Computed values

* Ta3NbMn4 (space group Pmmm): r²SCAN elastic constant C44 183 GPa, elastic constant C55 94.0 GPa, elastic constant C66 94.3 GPa
* tetragonal BaNNbO2 (space group P4mm): r²SCAN shifted to the HSE06 gap direct absorption onset at α = 1 μm⁻¹ 3.61 eV, theoretical excess of the optical onset over the energy gap 0.87 eV, direct absorption onset at α = 10 μm⁻¹ 4.54 eV, direct absorption coefficient at 589 nm 0.00 per μm, photovoltaic efficiency limit of a 0.5 μm film from direct optical transitions 0.6 %